LAK run on YNiB4 (I4/mmm), relaxed using the r2SCAN functional finished: G/A (ballistic) across (001) = 0.325 ×10¹⁵ S/m², G/A (ballistic) across (100) = 0.322 ×10¹⁵ S/m², G/A (ballistic) across (110) = 0.316 ×10¹⁵ S/m², G/A (ballistic) across (101) = 0.338 ×10¹⁵ S/m², G/A (ballistic) across (111) = 0.330 ×10¹⁵ S/m²
r2SCAN+SOC run on SrPtIn2 (Cmcm), crystal structure from r2SCAN, cell edges a, c, b in order of increasing length finished: G/A (ballistic) across (001) = 0.410 ×10¹⁵ S/m², G/A (ballistic) across (100) = 0.400 ×10¹⁵ S/m², G/A (ballistic) across (010) = 0.280 ×10¹⁵ S/m², G/A (ballistic) across (110) = 0.383 ×10¹⁵ S/m², G/A (ballistic) across (101) = 0.392 ×10¹⁵ S/m², G/A (ballistic) across (011) = 0.387 ×10¹⁵ S/m²
r2SCAN+SOC run on BaIrIn4 (Pmma), r2SCAN-relaxed structure, b < c < a finished: G/A (ballistic) across (111) = 0.282 ×10¹⁵ S/m²
HSE06 run on half-Heusler CaAuBi, relaxed using the r2SCAN functional (remark: without dispersion, so weakly bound layers or chains may lie too far apart; its Fermi surface is small, so slight doping could change this greatly) finished: G/A (ballistic) across (001) = 0.0413 ×10¹⁵ S/m², G/A (ballistic) across (110) = 0.0411 ×10¹⁵ S/m², G/A (ballistic) across (111) = 0.0392 ×10¹⁵ S/m²
HSE06 run on Ni3CdN (Pm-3m), r2SCAN structure finished: G/A (ballistic) across (001) = 0.571 ×10¹⁵ S/m², G/A (ballistic) across (110) = 0.600 ×10¹⁵ S/m², G/A (ballistic) across (111) = 0.608 ×10¹⁵ S/m²
LAK run on Ta3B2 (P4/mbm), r2SCAN structure finished: G/A (ballistic) across (001) = 0.600 ×10¹⁵ S/m², G/A (ballistic) across (100) = 0.447 ×10¹⁵ S/m², G/A (ballistic) across (110) = 0.439 ×10¹⁵ S/m², G/A (ballistic) across (101) = 0.552 ×10¹⁵ S/m², G/A (ballistic) across (111) = 0.523 ×10¹⁵ S/m²
HSE06 run on 6R-CaSi2 (remark: not checked against measurements) finished: G/A (ballistic) across (0001) = 0.0940 ×10¹⁵ S/m², G/A (ballistic) across (10-10) = 0.166 ×10¹⁵ S/m², G/A (ballistic) across (11-20) = 0.165 ×10¹⁵ S/m², G/A (ballistic) across (10-11) = 0.167 ×10¹⁵ S/m², orientation-averaged ballistic conductance per unit area = 0.152 ×10¹⁵ S/m²
r²SCAN run on In2Bi (P63/mmc), r2SCAN structure (remark: without dispersion, so weakly bound layers or chains may lie too far apart) finished: G/A (ballistic) across (0001) = 0.512 ×10¹⁵ S/m², G/A (ballistic) across (10-10) = 0.517 ×10¹⁵ S/m², G/A (ballistic) across (11-20) = 0.543 ×10¹⁵ S/m², G/A (ballistic) across (10-11) = 0.558 ×10¹⁵ S/m²